Simulation summary

| formula | symmetry | functional | average volume per atom [Å³/atom] |
|---|---|---|---|
| SiTe2 | I-42d, no. 122 | r2SCAN+rVV10 | 33.2 |